First-principles data

Compound; Space group; System; Theory; Remark; Result
diamond cubic Si; Fd-3m; Al on Si's site next to Pt on Si's site, net spin 1 μB at charge 0 and 0 μB at charge -1; r²SCAN; "the spin is unsure; such values missed their lab check"; "emission linewidth at 0 K for electron capture by the 0 charge state 0.10 eV; free-to-bound emission linewidth at 0 K (hole capture in charge state -1) 0.09 eV"
hexagonal GaN; -; complex of a N vacancy and Fe incorporated on the Ga sublattice, net magnetization 5 μB (q = +3), 4 μB (q = +2), metastable geometry for q = +2; HISS; such values missed their lab check; emission linewidth at 0 K for electron capture by the +3 charge state 0.46 eV
zinc-blende ZnSe; F-43m; Se on Zn's site, net spin 1 μB at charge +1 and 0 μB at charge 0; r²SCAN; such values missed their lab check; emission linewidth at 0 K for electron capture by the +1 charge state 0.23 eV
low quartz (SiO2); -; complex of Mg incorporated on the Si sublattice and F incorporated on the O sublattice, spin state with total moment 1 μB for defect charge 0 and 0 μB for defect charge -1; DD-r2SCAN; such values missed their lab check; "emission linewidth at 0 K for electron capture by the 0 charge state 0.73 eV; free-to-bound emission linewidth at 0 K (hole capture in charge state -1) 0.71 eV"
alpha-Al2O3; R-3c; interstitial Fe, net spin 2 μB at charge +2 and 3 μB at charge +1, in a metastable form at charge +2; HISS; "a lower electronic state was found; such values missed their lab check"; "emission linewidth at 0 K for electron capture by the +2 charge state 0.88 eV; free-to-bound emission linewidth at 0 K (hole capture in charge state +1) 0.83 eV"
wurtzite AlN; -; complex of an Al vacancy and Zn incorporated on the Al sublattice, spin state with total moment 3 μB for defect charge +1 and 2 μB for defect charge 0; HSE; "the same atoms are lower as another defect; the spin is unsure; may be a broken-symmetry spin state; such values missed their lab check"; emission linewidth at 0 K for electron capture by the +1 charge state 0.49 eV
BN; F-43m; Cr on B's site, net spin 3 μB at charge 0 and 4 μB at charge -1; HSE; such values missed their lab check; "emission linewidth at 0 K for electron capture by the 0 charge state 0.51 eV; free-to-bound emission linewidth at 0 K (hole capture in charge state -1) 0.53 eV"
beta-Ga2O3; C2/m; Nb incorporated on the Ga sublattice, Ga site with O coordination number 6 and average bond distance 2.00 Å, supercell moment 0 μB for charge +2, 1 μB for charge +1; HSE; "the host also self-traps holes; such values missed their lab check"; free-to-bound emission linewidth at 0 K (hole capture in charge state +1) 0.55 eV
3C-SiC; F-43m; Ru incorporated on the Si sublattice, spin state with total moment 1 μB for defect charge +1 and 0 μB for defect charge 0; r²SCAN; such values missed their lab check; emission linewidth at 0 K for electron capture by the +1 charge state 0.33 eV
cubic diamond (C); -; substitutional Sc atom, spin state with total moment 0 μB for defect charge +1 and 1 μB for defect charge 0; HISS; "the spin is unsure; may be a broken-symmetry spin state; such values missed their lab check"; "emission linewidth at 0 K for electron capture by the +1 charge state 0.10 eV; free-to-bound emission linewidth at 0 K (hole capture in charge state 0) 0.18 eV"
hexagonal La2O3; P-3m1; C incorporated on the La sublattice, net magnetization 0 μB (q = -1), 1 μB (q = -2), metastable geometry for q = -1; HSE; "it has rearranged away from the named sites; one charge is never the lowest (negative U); the same atoms are lower as another defect; the host also self-traps holes; such values missed their lab check"; free-to-bound emission linewidth at 0 K (hole capture in charge state -2) 0.53 eV
rutile SnO2; P42/mnm; Os on Sn's site, net spin 2 μB at charge +2 and 3 μB at charge +1, in a metastable form at charge +2; HISS; such values missed their lab check; emission linewidth at 0 K for electron capture by the +2 charge state 0.56 eV
rutile TiO2; P42/mnm; Ru incorporated on the Ti sublattice, spin state with total moment 1 μB for defect charge -1 and 0 μB for defect charge -2; r²SCAN; "depends on the cell's size; the host also self-traps holes; such values missed their lab check"; free-to-bound emission linewidth at 0 K (hole capture in charge state -2) 0.39 eV
cubic GaAs; -; Rh incorporated on the Ga sublattice, spin state with total moment 1 μB for defect charge +1 and 2 μB for defect charge 0; HISS; "the spin is unsure; such values missed their lab check"; "emission linewidth at 0 K for electron capture by the +1 charge state 0.12 eV; free-to-bound emission linewidth at 0 K (hole capture in charge state 0) 0.12 eV"
zincblende ZnTe; -; Fe incorporated on the Zn sublattice, spin state with total moment 4 μB for defect charge 0 and 3 μB for defect charge -1; HISS; such values missed their lab check; "emission linewidth at 0 K for electron capture by the 0 charge state 0.12 eV; free-to-bound emission linewidth at 0 K (hole capture in charge state -1) 0.12 eV"
ZrHfO4; Pc; Sb incorporated on the Hf sublattice, spin state with total moment 1 μB for defect charge 0 and 0 μB for defect charge -1; DD-r2SCAN; "one charge is never the lowest (negative U); such values missed their lab check"; emission linewidth at 0 K for electron capture by the 0 charge state 0.59 eV